Simulation summary

At the PBEsol on HSE06 geometries level, a nitrogen–arsenic defect pair (NC–AsSi) in 4H-silicon carbide (4H polytype, charge +1, spin 1/2, on the hexagonal site of C and the quasi-cubic site of Si, about Cs symmetry, nucleus: C with 3 Si at 1.88 to 1.91 Å and 1 As at 1.92 Å, 1.92 Å from the atom with the most spin, mean of 2 alike) shows an isotropic ¹³C hyperfine coupling a of 12.3 MHz, an axial ¹³C hyperfine coupling b (A∥ = a + 2b) of 4.83 MHz and a net spin on the atom (in its Voronoi cell) of 0.053 electrons.
According to DD-PBE0 on HSE06 geometries, a vacancy–oxygen defect pair (VC–OC) in diamond (carbon) (charge -2, spin 1, about Cs symmetry, nucleus: C with 4 C at 1.54 to 1.55 Å, 4.42 Å from the atom with the most spin, mean of 2 alike) has an isotropic ¹³C hyperfine coupling a of 13.6 MHz, an axial ¹³C hyperfine coupling b (A∥ = a + 2b) of 1.70 MHz and a net spin on the atom (in its Voronoi cell) of 0.026 electrons.